Calculated properties

Compound	Symmetry	Theory	Remark	ΔE_f [eV/atom]
Si3GeC2	Cmc21	PET-MAD-S 1.6 (machine-learned potential)	-	0.10
Mn₇AsP₃	P6̄m2	PBEsol	-	-0.43
MgHgPb2S2Se2	P2/m	WC	doubtful: it includes the strain energy of another functional's geometry	-0.59
Ba₂RuAlO₆	Fm3̄m	LDA	not the ground state; doubtful	-2.64
LiP	P21/c	PET-MAD-S 1.6 (machine-learned potential)	-	-0.62
Rb4AlIn3Bi4H4	P3m1	r2SCAN	-	-0.35
Zr₅C₄N	Immm	r2SCAN	-	-1.29
Zr₃S₂Se₃Te	Cm	rVV10	-	-1.35
CdHg₂SeO₆	P1̄	MACE-MPA-0+D3(BJ) (machine-learned potential)	-	-0.85
In6Ga2TeSe5S2	Cm	PBEsol+D3	doubtful: it includes the strain energy of another functional's geometry	-0.51
Al7P3As4	Cm	PBEsol+D3(BJ)	doubtful: it includes the strain energy of another functional's geometry	-0.42
Ni₃Cu₇	C2/m	LDA	doubtful: it includes the strain energy of another functional's geometry	0.04
Rh₃Zn₂Al	Cmmm	optB88-vdW	doubtful: it includes the strain energy of another functional's geometry	-0.68
TiTaNb₂N₄	P4mm	r2SCAN	-	-1.32
Cr₂Pt₆B	Fm3̄m	MACE-MPA-0 (machine-learned potential)	-	-0.22
MgNi₄P₂	R3̄m	SOGGA	doubtful: it includes the strain energy of another functional's geometry	-0.52
Ti₃Mo₂Pt	P4/mmm	LDA	doubtful: it includes the strain energy of another functional's geometry	-0.44
Ti₄Nb₂Ni₉	Cm	PBEsol	-	-0.30
Cu2SiS2Se	Imm2	PBEsol	-	-0.43
YScN₂	I4₁/amd	MS2	doubtful: it includes the strain energy of another functional's geometry	-1.90
Y2Se3	Fddd	LDA	doubtful: it includes the strain energy of another functional's geometry	-1.92
Ba₄O₃	P4̄3m	PBEsol	-	-2.20
KZrF₅	Immm	PET-MAD-S 1.6 (machine-learned potential)	-	-3.79
Zr6O3N	R3	BLYP	doubtful: it includes the strain energy of another functional's geometry	-2.05